δ-aluminum oxyhydroxide (Pmn21) | r2SCAN+rVV10 | computed minimum direct band gap: 6.90 eV
Ba2Ca(BO3)2 (C2/m) | r2SCAN+U ΔSCF estimate, scaled to measurement | predicted lowest 4f → 5d excitation energy of Eu²⁺: 3.04 eV
LuGaGeO5 (Pbam) | HSE06 | computed minimum direct band gap: 5.15 eV
NiAs-type rhodium monotelluride | r2SCAN+rVV10 | magnetization M: 0.0 μ_B/atom
α-sodium alanate | r²SCAN | clamped-ion permittivity ε∞ computed with the r2SCAN functional: 3.04
AlGeSe (R-3m) | r2SCAN+D4 | exfoliation energy (E_exf): 12.0 meV/Å^2
Na3IrCl6 (P-31c) | r²SCAN | atomic volume: 24 Å3/atom
Os3B4 (P63/mmc) | r²SCAN | theoretical density: 14.92 g/cm^3 | energy relative to competing phases: -7 meV per atom | E_coh: 7.30 eV/atom | total density of states (TDOS) at EF: 0.18 per eV per atom
NaIrS2 (R-3m) | r2SCAN+rVV10 | atomic volume: 17 Å3/atom
Li5Pd8Pb3 (Pm-3m) | r2SCAN+rVV10 | theoretical density: 10.12 g/cm^3 | energy relative to competing phases: -7 meV per atom | E_coh: 3.73 eV/atom | total density of states (TDOS) at EF: 0.41 per eV per atom
wurtzite AlN (P63mc), (10-10) surface | r2SCAN+rVV10 | E_vac − E_VBM: 5.8 eV; vs measured: AlN (P63mc): ionisation energy = 9.5 eV (air-exposed epitaxial film, unchanged after sputter and anneal, synchrotron ARUPS)
KCaH3 (Pm-3m) | r²SCAN | atomic volume: 18 Å3/atom
GaN: GaN with 1 C, 1 Mg and 1 H added, and 2 Ga removed, in charge state +1, structure 0b88aa | Our DFT code (PBEsol) | energy relative to the initial configuration: -1.44 eV
La2Ni2I (P63/mmc) | r2SCAN+rVV10 | ΔHf: -0.8 eV/atom
Ti3Nb2Ge3 (P3), He_i defect | r²SCAN | binding energy (BE) of one additional He atom: -1.81 eV | relaxation volume of one He interstitial: 4.5 Å^3
InP:C ([C] = 3×10¹³ cm⁻³, ε = −0.55%) | VASP (r2SCAN) (remark: the next with an even envelope) | separation from the next energy level: 17.2 meV
MgAl3C3 (P63/mmc), (0001) face, another cut | r²SCAN | surface energy γ: 1.5 J m⁻²
Pt3Ge/Ir/Rh(111) system at a strain of −2% and a temperature of 150 °C | RPBE harmonic vibrations | νM–CO (atop): 484 cm-1
W2AlB4 (Immm) | r²SCAN | atomic volume: 9 Å3/atom
+1.25% strained MOF Mg(pyz)2SiF6 | r2SCAN-D4 | CO2 binding energy (BE): 44.0 kJ/mol | C2H2 binding energy (BE): 48.4 kJ/mol
CuNbF6 (P312) | r2SCAN, with faces that a learned potential relaxed and DFT didn't | E_form of a 5 nm particle from MLFF-relaxed slabs not re-relaxed in DFT: -2.800 eV/atom
Cu2ScGeS4 (Cm) | r²SCAN | magnetization M: 0.0 μ_B/atom
CuGaS2 grown at 500 °C (anion share 1, Cu share 1) with Cd at a doping level of 10^18.5 cm⁻³ | VASP (PBEsol) | log₁₀ of the free-hole density nh in cm⁻³: 20.42 | log₁₀ of the charge carried by compensating defects in e per cm³: 16.69 | chemical-potential supersaturation: -0.180 eV
La2Rh2Ga (Cmce) | r²SCAN | atomic volume: 22 Å3/atom